methylated amorphous SiO2 (a model of SiOCH), with 2.8 Si-CH3 and 1.4 OH per nm², reaction FC6H4NH2 → C6H5FN* + H* (by N-H scission, opening one of the surface's Si-O bonds), 1.45 nm² cell, gas at 10 Pa / transition-state theory on rev-vdW-DF2//r²SCAN+rVV10 (remark: this method missed its lab check on sticking probabilities; one patch of a glass that a learned potential made; the product can fall back, so it assumes a further step that takes 1 s; the slab may have a lower form) / log₁₀ of the net reaction rate per surface site (s⁻¹) at 150 °C, side reactions ignored: -10.7 / log₁₀ of the net reaction rate per surface site (s⁻¹) at 250 °C, side reactions ignored: -11.3 / log₁₀ of the net reaction rate per surface site (s⁻¹) at 350 °C, side reactions ignored: -11.7 / log₁₀ of the net reaction rate per surface site (s⁻¹) at 450 °C, side reactions ignored: -12.0